Calculated properties

compound  case  functional  remark  result
Si(OEt)4 adsorbed on bare α-Al2O3(0001)  coverage 0.73 per nm², intact  ωB97M-V//r²SCAN+rVV10  not checked against measurements  E<sub>ad</sub> (negative values indicate attraction to the surface) -2.58 eV
aqueous cleavage of the Hf-N bond of Hf(NH2)3-NHHf(NH2)3 (a cluster model of a nitrogen-rich nitride of Hf) by HF2⁻  3 further explicit waters, etchant at 1 mol/L, a path on which the metal first binds the new group  LC-ωPBE-D3(BJ)/SMD//B3LYP-D4  this method missed its lab check; in ωB97M-V/SMD it lies below a neighboring minimum, so is no barrier from that side; includes the metal's uptake of water; the metal may hold too few waters; forms with a further bridge, which can be much lower, were left out  Gibbs free energy of the first transition state (Hf-F bond formation) relative to the separated reactants at 25 °C -337.1 kJ/mol
amorphous InGaZnO<sub>4</sub> surface with OH at an areal density of 6.9 nm⁻²  surface In atom (bonded to 4 O, and to I of the adsorbate; 0.7 Å below the adsorbate-free surface's top heavy atom) beside reacted SiH2I2 (split into SiH2 (on O), I (on Zn) and I (on In)), coverage 0.86 per nm²  HSE06 ΔSCF on r²SCAN+rVV10 geometries  its lab check passed, but had no case like this; one small patch, and a learned potential made the glass; the surface is metastable, as it has a lower form; its calibration, in a metal, may not carry over; other products may be lower  In 3d5/2 XPS peak position on a binding-energy scale zeroed at the adsorbate-free surface's vacuum level and calibrated with one measured line 449.81 eV
the reaction CO2* → CO* + O* on Pt(111)  -  optB88-vdW//rev-vdW-DF2  not checked against measurements  reaction energy at infinite separation of the adsorbed species 0.21 eV